RuCoCu2 (110) surface (P4/mmm, no. 123), t_film = 3.5 Å by PBEsol+SOC -> net magnetization 0.74 μB/atom
FeCu2In4 (Fmmm, no. 69) by PBEsol -> net magnetization 0.20 μB/atom
CoNi2 (C2/c, no. 15) by HSE06 -> net magnetization 1.15 μB/atom
GdNiGa (P-62m, no. 189) by r2SCAN -> net magnetization 2.46 μB/atom
Co4Ni (C2/m), (100) surface, 10.6 Å film by MS0 -> net magnetization 1.60 μB/atom
Mn2FeAl3 (110) surface (P4/mmm, no. 123), t_film = 8.0 Å by HSE06 -> net magnetization 1.59 μB/atom
Fe5O8 (110) surface (C2/m, no. 12), t_film = 14.3 Å by HISS (remark: doubtful: the run may have ended in a false, metastable or unconverged electronic or spin state) -> net magnetization 1.44 μB/atom
TlCdCrCl6 (11-20) surface (P312, no. 149), t_film = 9.7 Å by HSE06 -> net magnetization 0.33 μB/atom